DFT results

Li₂ClI (I4̄2d) (+3% (001) biaxial strain, out-of-plane dimension fixed) was studied in evGW0@PBEsol, where its calculated smallest direct gap equals 6.689 eV.
Within PBEsol, Mg2SiO4 (P-3m1) (+2.4% uniaxial strain along [1-100], other dimensions held) is found to have a min. optical phonon freq. at Γ (imag. as negative) of 148.0 cm^-1, a mean electronic dielectric constant ε∞ of 2.891 and an orientationally averaged refractive index in the long-wavelength limit of 1.700. In experiments on unstrained Mg2SiO4 (olivine), the refractive index is 1.651 (at 589 nm, mean index).
spinel trihafnium tetranitride was studied in PBEsol, where its min. optical phonon freq. at Γ (imag. as negative) equals 63.27 cm^-1.
Ti₂WMoC₄ (P2/m) was studied in PET-MAD-S 1.6 (machine-learned potential) (remark: without LO-TO splitting), where its highest phonon wavenumber at q = 0 (without LO–TO splitting) equals 679 cm^-1.
AgIn₄AlSe₈ (P4̄2m) was studied in optPBE-vdW, where its atomic volume equals 29 Å³/atom.
TaMnFeSn (F-43m) was studied in optPBE-vdW, where its atomic volume equals 15 Å³/atom.
Within HSE06, SrPdAg₄ (F4̄3m) is found to have an E_form of -0.2 eV atom⁻¹.
Au₂Cu₃ (R3̄m) was studied in r²SCAN, where its ρab (phonon-limited, 300 K) equals 6.506 μΩ·cm, its phonon-limited electrical resistivity ρc at 300 K equals 6.430 μΩ·cm, its electron-phonon interaction constant lambda equals 0.246 and its electron mean free path at 300 K equals 17.08 nm.